Calculated properties

crystal	system	functional	remark	O 1s BE shift (initial state only) vs. mean O BE of the defect-free film [eV]	change in the atom's initial-state O 1s binding energy on introducing the defect [eV]
a-InGaZnO4 cooled at a rate of 3 × 10¹² K/s	O atom (bonded to 1 In, 1 Ga and 2 Zn; 3.90 Å from the defect) at interstitial H (charge -1; as H on metal; nearest metals Zn at 1.8 Å, In at 2.0 Å, In at 2.4 Å, Ga at 2.7 Å and Ga at 2.7 Å)	DFT (r2SCAN)	not checked against measurements; a learned potential made the glass; usually not the lowest form at this charge; without the cell's charged background, about 0.2 eV higher per unit of positive charge; with the core hole its sign may differ	0.23	-0.15